* GeSiO₄(100) surface [P4̄2₁m], 8.7 Å thick: rigid-ion Morse (force field) surface energy per unit area 1.86 J m-2
* orthorhombic molybdenum digermanide(001) surface, 12.8 Å thick: GGA-PBEsol surface energy per unit area 2.44 J m-2